Computed values

formula & case & theory & remark & result \\
\hline
Mo on the Si site at the (112)[1$\bar{1}$0] symmetric tilt grain boundary in C11b MoSi$_2$ & one antisite atom per 0.82 nm² & PBEsol & not checked against measurements; the antisite atom relaxes over 1 Å off that site & energy of the solute at its most stable segregation site minus that on a substitutional site in bulk MoSi$_2$ -2.72 eV \\
Mo substituting for Si at the coincidence interface of tetragonal MoSi2(110) with TiN(001) & substituting for Si 1.2 Å from the interface plane, one antisite atom per 1.06 nm², matched at 6:12 surface cells, rotated by 1.7°, TiN strained by 2.7% and -3.8% & r2SCAN & not checked against measurements; an idealized interface, with no sites tried inside the TiN & E$_{seg}$ vs. substitutional solute in bulk MoSi$_2$ (E$_{seg}$ < 0: segregation favored) -4.14 eV \\